We ran ωB97M-V/SMD//B3LYP-D4 on the third intermediate in the aqueous cleavage of the Si-P bond of SiF3-PH2 (a cluster model of phosphorus-doped silicon) by HF (3 further explicit waters, etchant at 1 mol/L, associative path; at this point: adduct) and found that its Wiberg bond index of the Si–P bond to the leaving group is 0.43, its IAO partial charge of the central Si is 1.92 e, its partial charge on the leaving phosphorus from intrinsic atomic orbital analysis is 0.23 e and its Wiberg bond order of the new Si–O bond is 0.45.

When the second transition state in the aqueous oxidation of the Si-P bond of SiH2(OH)-PH2 (a cluster model of phosphorus-doped silicon) by H2O2 with F⁻ (3 further explicit waters, etchant at 1 mol/L, its parts already together, multistep oxidation; at this point: P-O forms, Si-P breaks, O-O breaks and 2 H transfers) is calculated with ωB97M-V/SMD//B3LYP-D4, the Wiberg bond index of the Si–P bond to the leaving group is 0.60, the IAO partial charge of the central Si is 1.14 e and the partial charge on the leaving phosphorus from intrinsic atomic orbital analysis is -0.30 e.